| crystal | space group | case | theory | remark | min. optical phonon freq. at Γ (imag. as negative) [cm^-1] |
|---|---|---|---|---|---|
| Cr₂Ti₂HfN₅ | R-3m | - | PET-OMat-S (machine-learned potential) | not the ground state | 86.94 |
| AlCo₃MoNb₃ | P-6m2 | - | PET-OMat-S (machine-learned potential) | - | 11.35 |
| Co₁₅Fe₄Mn | P4/mmm | - | MEAM (force field) | - | 65.05 |
| BeCaSbH | P3m1 | - | SevenNet-0 (machine-learned potential) | - | 115.5 |
| PbPtDy | F-43m | - | MACE-MPA-0 (machine-learned potential) | not the ground state | 84.98 |
| wurtzite InN | P63mc | +0.75% biaxial strain in the (0001) plane | r2SCAN meta-GGA | - | 88.49 |
| LaHgGa2Al4 | P4/mmm | - | MACE-MPA-0 (machine-learned potential) | doubtful: it relaxed to a cell whose proportions differ from the given one's by over 8% | 27.47 |
| AgCsAl₂O₄ | P-6m2 | - | SevenNet-l3i5 (machine-learned potential) | - | -63.27 |